Q: What does DFT-r2SCAN give for a (310) slab of Mg2Si5N8 (Cc)?
A: The surface energy γ is 2.31 J/m².

Q: What does DFT-r2SCAN give for a (130) slab of intermetallic CaNi3Zn2 (Cmmm) (ISPIN = 1)?
A: The surface energy γ is 1.54 J/m².

Q: What does DFT-r2SCAN give for a (010) slab of BaGa2SiSe6 (P1)?
A: The surface energy γ is 0.35 J/m².

Task: estimate the DFT-r2SCAN result for the (114) surface of eta-Mn3N2 (I4/mmm).
Answer: surface energy γ 1.66 J/m²

Q: What does DFT-r2SCAN give for a (104) slab of praseodymium manganese silicide PrMn2Si2 (I4/mmm)?
A: The surface energy γ is 1.36 J/m².

Task: estimate the DFT-r2SCAN result for a (100) slab of intermetallic Fe4Pt (I4/m).
Answer: surface energy γ 2.23 J/m²

Q: What does DFT-PBEsol give for a (111) slab of intermetallic TiCoBi (F-43m) (ISPIN = 1) (remark: may be polar)?
A: The surface energy γ is 1.74 J/m².

Task: estimate the DFT-r2SCAN result for the (0001) surface of Pb4Hf3TeO13 (R3m) (remark: may be polar).
Answer: surface energy γ 0.98 J/m²

Task: estimate the DFT-r2SCAN result for a (21-31) slab of intermetallic Li6AgCd2 (R-3m).
Answer: surface energy γ 0.65 J/m²

Task: estimate the DFT-r2SCAN result for a (310) slab of silver nickel scandium oxide Ag3Ni4ScO12 (Im-3).
Answer: surface energy γ 1.59 J/m²

Q: What does DFT-r2SCAN give for a (40-1) slab of intermetallic Fe6Ga (C2/m)?
A: The surface energy γ is 2.28 J/m².

Task: estimate the DFT-r2SCAN result for a (104) slab of europium iridium silicide EuIr2Si2 (I4/mmm).
Answer: surface energy γ 1.67 J/m²

Q: What does r2SCAN+rVV10 give for a (11-23) slab of 15R-zinc monosulfide?
A: The surface energy γ is 0.82 J/m².

Task: estimate the r2SCAN+U result for a (0001) slab of lead nickel fluoride PbNiF6 (R-3).
Answer: surface energy γ 0.51 J/m²

Task: estimate the r2SCAN+rVV10 result for a (211) slab of Hg3S2F2 (I2_13) (remark: perhaps lowered by a distortion).
Answer: surface energy γ 0.59 J/m²

Q: What does DFT-r2SCAN give for a (101) slab of magnesium aluminum telluride MgAl2Te4 (I-4) (remark: may be polar)?
A: The surface energy γ is 0.41 J/m².